DFT results

monoclinic hafnium(IV) oxide (P21/c, No. 14), In(Hf)–Nb(Hf) center, spin-polarized, total moment 1 μB at charge state +1 and 0 μB at charge state 0 / hybrid DFT (HSE06) (remark: such values missed their lab check) / energy of the effective phonon mode at charge +1, 1D configuration coordinate for the +1/0 transition: 26 meV / Franck–Condon shift d_FC in charge state 0, from the geometry of charge state +1: 1.26 eV / S_HR in charge state 0, from the geometry of charge state +1: 37 / energy of the effective phonon mode at charge 0, 1D configuration coordinate for the +1/0 transition: 29 meV / 0 K emission peak width (FWHM) for capture of a CBM electron by the +1 charge state: 0.53 eV
monoclinic zirconium(IV) oxide (P21/c, No. 14), point defect N(i), spin-polarized, total moment 1 μB at charge state +2 and 0 μB at charge state +1 / DFT (r2SCAN) (remark: such values missed their lab check) / energy of the effective phonon mode at charge +2, 1D configuration coordinate for the +2/+1 transition: 34 meV / Franck–Condon shift d_FC in charge state +1, from the geometry of charge state +2: 1.94 eV / S_HR in charge state +1, from the geometry of charge state +2: 33 / energy of the effective phonon mode at charge +1, 1D configuration coordinate for the +2/+1 transition: 57 meV / 0 K emission peak width (FWHM) for capture of a CBM electron by the +2 charge state: 0.48 eV
antiferrodistortive strontium titanium trioxide, point defect Pt(Ti), spin-polarized, total moment 1 μB at charge state +1 and 0 μB at charge state 0 / DFT (r2SCAN) (remark: depends on the cell's size; may include a distortion of the host itself; such values missed their lab check) / energy of the effective phonon mode at charge +1, 1D configuration coordinate for the +1/0 transition: 37 meV / Franck–Condon shift d_FC in charge state 0, from the geometry of charge state +1: 0.70 eV / S_HR in charge state 0, from the geometry of charge state +1: 13 / energy of the effective phonon mode at charge 0, 1D configuration coordinate for the +1/0 transition: 41 meV / 0 K emission peak width (FWHM) for capture of a CBM electron by the +1 charge state: 0.49 eV
diamond-cubic germanium, V(Ge)–Li(i) center, spin-polarized, total moment 1 μB at charge state -2 and 0 μB at charge state -3 / HISS (remark: such values missed their lab check) / energy of the effective phonon mode at charge -2, 1D configuration coordinate for the -2/-3 transition: 13 meV / Franck–Condon shift d_FC in charge state -3, from the geometry of charge state -2: 0.29 eV / S_HR in charge state -3, from the geometry of charge state -2: 19 / energy of the effective phonon mode at charge -3, 1D configuration coordinate for the -2/-3 transition: 15 meV
hafnium zirconate (HfZrO4) (Pc, No. 7), V(O)–V(Zr) center, O site, CN = 1 Hf + 2 Zr, ⟨d⟩ = 2.11 Å, M = 0 μB (q = 0) and 1 μB (q = -1) / DFT (r2SCAN) (remark: one charge is never the lowest (negative U); such values missed their lab check) / energy of the effective phonon mode at charge 0, 1D configuration coordinate for the 0/-1 transition: 66 meV / Franck–Condon shift d_FC in charge state -1, from the geometry of charge state 0: 3.60 eV / S_HR in charge state -1, from the geometry of charge state 0: 110 / energy of the effective phonon mode at charge -1, 1D configuration coordinate for the 0/-1 transition: 32 meV
rutile TiO2 (P42/mnm), Pd on Ti's site, net spin 2 μB at charge +2 and 1 μB at charge +1 / hybrid DFT (HSE06) (remark: the same atoms are lower as another defect; depends on the cell's size; such values missed their lab check) / energy of the effective phonon mode at charge +2, 1D configuration coordinate for the +2/+1 transition: 22 meV / Franck–Condon shift d_FC in charge state +1, from the geometry of charge state +2: 1.03 eV / S_HR in charge state +1, from the geometry of charge state +2: 37 / energy of the effective phonon mode at charge +1, 1D configuration coordinate for the +2/+1 transition: 23 meV / 0 K emission peak width (FWHM) for capture of a CBM electron by the +2 charge state: 0.45 eV